Simulation summary

Formula & Space group & Case & Theory & Remark & Result \\
\hline
FeFrF6 & R-3m, rhombohedral & using the FrRuF6 cell parameters & hybrid DFT (HSE06) & - & lowest optical phonon at the zone centre (negative if imaginary) 20.97 cm⁻¹ \\
AlB2N2P & I-4m2 & -1.5% uniaxial strain along [001] & DFT (r2SCAN) & - & mean transverse strain 0.401 % \\
Au4LaBa & Cmmm, orthorhombic & - & DFT (PBEsol) & - & density of states within about 0.4 eV of the Fermi level 0.575 states/eV per atom \\
HfTe2 (hafnium ditelluride) & P63mc, hexagonal & - & r²SCAN+D3(BJ) & - & lowest optical phonon at the zone centre (negative if imaginary) 15.99 cm⁻¹ \\
Sc2ZrNbGe2 & P-4m2 & - & hybrid DFT (HSE06) & - & lowest optical phonon at the zone centre (negative if imaginary) 125.8 cm⁻¹ \\
Co2TiTa3 & Fmm2, orthorhombic & - & DFT (LDA) & - & theoretical band gap 0.00 eV \\
chalcopyrite MgSiP2 & I-42d & +1.5% shear strain between [100] and [001] & AM05 & - & energy relative to the unstrained cell 0.733 meV/atom; shear stress 0.753 GPa \\
CrB-type scandium monosilicide & - & - & HISS & - & density of states within about 0.2 eV of the Fermi level 0.386 states/eV per atom; mean Fermi velocity 5.944 10⁵ m/s \\
ordered Cs0.5Rb1.5S & P-4m2, tetragonal & - & DFT (r2SCAN) & - & formation energy -1.21 eV/atom \\
Ru2Al3 & P-3m1 & - & r²SCAN-L & - & density of states within about 0.2 eV of the Fermi level 0.383 states/eV per atom \\
VAu & P4/nmm & - & r²SCAN+rVV10 & doubtful: it includes the strain energy of another functional's geometry & formation energy -0.06 eV/atom \\
ordered Cs2MgPbAs1.5P0.5 & Fmm2, orthorhombic & - & OFR2 & - & density of states within about 0.4 eV of the Fermi level 0.204 states/eV per atom \\
Zn3La2 & P-3m1, trigonal & using the Sr2Zn3 cell parameters & hybrid DFT (HSE06) & - & theoretical band gap 0.00 eV \\
ordered HgBr1.25Cl0.25I0.5 & Fmm2, orthorhombic & - & PET-OMAD-S+D3(BJ) (machine-learned potential) & - & formation energy -0.63 eV/atom \\
Ta2Cu2In & I4/mmm & - & PET-OMAD-S (machine-learned potential) & - & elastic constant C11 151.9 GPa; elastic constant C12 158.4 GPa; elastic constant C13 78.69 GPa; elastic constant C33 215.2 GPa; elastic constant C44 26.46 GPa \\
CuAuAgSbSe4 & P222, orthorhombic & - & DFT (PBEsol) & - & volume 21.7 Å³/atom \\
ZrNiF6 & Fm-3m, cubic & - & DFT (PBEsol) & without LO-TO splitting & highest zone-center phonon frequency 657 cm-1 \\
CdCa2NSb & P4/mmm, tetragonal & - & DFT (PBEsol) & - & volume 20.9 Å³/atom \\
AlCaAsO & P63mc, hexagonal & - & DFT (PBEsol) & - & formation energy -1.88 eV/atom \\
Ti4BN3 & R-3m & - & hybrid DFT (HSE06) & - & density of states within about 0.2 eV of the Fermi level 0.229 states/eV per atom \\
ordered BaZr0.5Ti0.5N2 & P4mm, tetragonal & - & hybrid DFT (HSE06) & - & volume 17.0 Å³/atom \\
CuBC4N4 & P-43m & -4.5% uniaxial strain along [001] & optB88-vdW & - & volume 15.8 Å³/atom \\
TiCdAg2Se2Te2 & Fmm2, orthorhombic & - & hybrid DFT (HSE06) & - & volume 29.7 Å³/atom \\
ordered Mg0.25Hg0.75S0.5Se0.5 & R-3m, rhombohedral & - & BEEF-vdW & - & density of states within about 0.2 eV of the Fermi level 0.413 states/eV per atom \\
ordered LaP0.25As0.25Sb0.5 & P2/m, monoclinic & - & optB88-vdW & doubtful: it includes the strain energy of another functional's geometry & formation energy -1.47 eV/atom \\
Be3CdS3Se & Pmm2, orthorhombic & - & SevenNet-l3i5+D3(BJ) (machine-learned potential) & - & shear modulus (Hill average) 33.22 GPa; Young's modulus (Hill average) 87.65 GPa; Poisson's ratio (Hill average) 0.319; longitudinal speed of sound in a polycrystal 5.712 km/s; transverse speed of sound in a polycrystal 2.943 km/s; elastic Debye temperature 381.4 K \\
SnHfZn2O6 & R3, rhombohedral & - & DFT (LDA) & - & theoretical band gap 2.44 eV \\
In2YBa & P4/mmm, tetragonal & - & hybrid DFT (HSE06) & - & bulk modulus 38 GPa \\
AlAu2Cd & P4/mmm, tetragonal & - & PET-OMat-S (machine-learned potential) & - & formation energy -0.28 eV/atom \\
NiAs-type scandium monotelluride & - & under uniaxial strain of +3% in the [11-20] direction & DFT (r2SCAN) & - & lowest optical phonon at the zone centre (negative if imaginary) 117.8 cm⁻¹ \\
SnSi2 & I41/amd, tetragonal & -2.25% equibiaxial strain in (001), other strain components zero & hybrid DFT (HSE06) & - & theoretical band gap 0.64 eV \\
chalcopyrite copper indium sulfide & I-42d, tetragonal & biaxial ε_∥ = +3%, (001) plane & DFT (r2SCAN) & - & energy relative to the unstrained cell 8.183 meV/atom; mean in-plane stress, positive in tension 2.019 GPa \\